crystal  symmetry  system  method  result
Hf2TiWAlN5  No. 44  cell parameters taken from CrWTiHf2N5  DFT-PBEsol  electronic DOS in a window of about ±0.2 eV centered on the Fermi energy 0.399 states/eV per atom
Pt4Rh3  No. 71  [001] axis strained uniaxially by -2.4%  DFT (r2SCAN)  a 2.761 Å; lattice constant b 3.919 Å; unit-cell parameter c 18.80 Å; ρ 17.78 g/cm³; average nearest-neighbor distance ⟨d_NN⟩ 2.670 Å; shortest center-to-vertex distance in the Rh coordination polyhedron 2.664 Å
NiIrFeNb  No. 47  -  PET-OMat-S (machine-learned potential)  E_f -0.31 eV/atom
NiZn7Pt  No. 42  -  HSEsol  electronic DOS in a window of about ±0.2 eV centered on the Fermi energy 0.248 states/eV per atom